Simulation summary

* HfO2 (P42/nmc), -2% uniaxial strain along [001]: DFT (PBEsol) lowest optical phonon at the zone centre (negative if imaginary) 107.3 cm⁻¹